{"formula": "AuTlI6", "sg": "C2/m", "case": "(100)-oriented surface, 14.7 Å thick", "xc": "MACE-MPA-0 (machine-learned potential)", "surface energy [J/m2]": 0.2}